Simulation summary

With DFT (PBEsol), we obtain for ordered AuAlS0.5Se1.5 (space group C2) (remark: without LO-TO splitting) a highest Γ-point phonon frequency of 379 cm^-1. With mBEEF, we obtain for BaSrMgP2 (space group Cmc2_1) a calculated band gap of 1.64 eV. Calculations on Ca3PCl3 perovskite with PET-OMAD-S (machine-learned potential) yield a bulk modulus B of 44 GPa. With r²SCAN+rVV10, we obtain for MoSnPt2Se8 (space group P2/m) a N(E) within ~0.4 eV of EF of 0.336 states/eV per atom.